First-principles data

W2SeTe3 (P3m1), -2.4% biaxial strain in the (0001) plane, other dimensions held by rev-vdW-DF2 → average of the two in-plane principal stresses (tension taken as positive) -4.650 GPa
tetragonal Sn₄PbSe₅ (I4/mmm), biaxially strained by +2.4% in the (001) plane, cell otherwise fixed by PBEsol → average of the two in-plane principal stresses (tension taken as positive) 3.178 GPa
tetragonal PbSrBa₂O (P4/mmm), under biaxial strain of +1.2% in the (001) plane by PBEsol → average of the two in-plane principal stresses (tension taken as positive) 0.817 GPa
monoclinic Sn₂Ge₂SeSTe₂ (Pm), biaxially strained by +3% in the (001) plane, cell otherwise fixed by LDA → average of the two in-plane principal stresses (tension taken as positive) 2.325 GPa
orthorhombic W₂CdMgO₆ (Pmn2₁), under biaxial strain of -3.6% in the (010) plane by PBEsol → average of the two in-plane principal stresses (tension taken as positive) -10.79 GPa
orthorhombic MoWV₂Te₈ (Pmm2), under biaxial strain of +1.5% in the (010) plane by rev-vdW-DF2 → average of the two in-plane principal stresses (tension taken as positive) 1.998 GPa
rhombohedral BaGeF₆ (R3̄m), biaxially strained by +2.4% in the (0001) plane, cell otherwise fixed by PBE → average of the two in-plane principal stresses (tension taken as positive) 2.079 GPa
arsenopyrite (FeAsS), biaxially strained by -3% in the (100) plane, cell otherwise fixed by LDA → average of the two in-plane principal stresses (tension taken as positive) -17.16 GPa
Nb3TaO8 (C222), +2% biaxial strain in the (100) plane, other dimensions held by r²SCAN → average of the two in-plane principal stresses (tension taken as positive) 6.424 GPa
tetragonal Cu₂CaSrO₄ (P4/mmm), biaxially strained by +1% in the (001) plane, cell otherwise fixed by PBEsol (remark: doubtful) → average of the two in-plane principal stresses (tension taken as positive) 4.412 GPa
monoclinic ordered NbAs₀.₂₅P₀.₇₅ (C2), under biaxial strain of -2% in the (001) plane by LDA → average of the two in-plane principal stresses (tension taken as positive) -10.34 GPa
TlTe (I4/mcm), +2% biaxial strain in the (100) plane by PBE → average of the two in-plane principal stresses (tension taken as positive) 0.862 GPa